At the PET-OMat-S (machine-learned potential) level, MoFeCuMg (P4mm) (remark: without LO-TO splitting) shows a highest-frequency Γ mode without LO–TO splitting of 280 1/cm.